{"formula": "CuCd2InSe4", "sg": "Cm", "case": "+2% biaxial strain in the (010) plane", "xc": "r2SCAN meta-GGA", "lattice parameter a [Å]": 15.98, "unit-cell parameter b [Å]": 4.142, "lattice parameter c [Å]": 7.438, "mass density [g/cm^3]": 5.479, "avg. NN distance rNN [Å]": 2.549, "minimum distance from Cd to its nearest neighbors [Å]": 2.613}
{"formula": "InSnRbBr2Cl4", "sg": "C2", "xc": "r2SCAN meta-GGA", "remark": "doubtful", "hole effective mass mh* harmonically averaged over directions [m_e]": 2.669}
{"formula": "BiSbSiO5", "sg": "Cm", "xc": "r2SCAN meta-GGA", "polycrystalline longitudinal sound velocity [km/s]": 4.387, "polycrystalline shear wave velocity [km/s]": 2.404, "Debye temperature derived from elastic moduli [K]": 332.8}
{"formula": "RbH2I", "sg": "Pmmn", "case": "same cell size and shape as CsH2I", "xc": "r2SCAN+D3(BJ)", "avg. NN distance rNN [Å]": 1.967, "Rb-site bond length averaged over the 6 nearest neighbours [Å]": 3.322}